{"compound": "a-InGaZnO₄ terminated by OH at an areal density of 6.9 nm⁻²", "system": "band of the bend of OH bonded to two Zn (mixed with the bend of OH bonded to Ga and In; the lower in wavenumber of 2 such; one mode per cell) at the reacting site before the step O-H* + O-AlMe2* → (O)2AlMe* + CH4 (earlier: AlMe3 monomer binds at O-H and loses Me as CH4), 1.2 nm² cell", "method": "DFT-PBEsol", "remark": "not checked against measurements; one small patch, and a learned potential made the glass; rough, from few k-points", "infrared intensity (per cell, summed over both in-plane directions) [km/mol]": 80}
{"compound": "(0001)-oriented β-Si₃N₄ with 6.0 OH and 6.0 NH surface species per nm²", "system": "band of the symmetric N-C stretch of CH3 bonded to N (3 modes per cell) at the reacting site after the step O-H* + Hf(NMe2)4 → O-Hf(NMe2)3* + HNMe2, 1.5 nm² cell", "method": "DFT-PBEsol", "remark": "not checked against measurements; the product may have lower forms", "infrared intensity (per cell, field normal to the surface) [km/mol]": 200}